DFT results

Task: estimate the rev-vdW-DF2 result for the reaction Ta(CH3)NCl2* + H* → TaNCl2* + CH4* on N-terminated ε-TaN(10-11).
Answer: stretched Ta-C bond length in the TS geometry (bond breaking) 3.50 Å, C···H distance in the TS geometry (bond making) 1.49 Å, imaginary frequency of the transition state (magnitude, rigid slab) 1046 1/cm, net Bader charge on the adsorbate in the activated complex -0.91 e and ΔE_ZPE‡ for the forward reaction 0.00 eV